formula, symmetry, functional, cell volume per atom [Å³/atom]
AsPSb2Zn2, #9, PET-OMAD-S (machine-learned potential), 24.9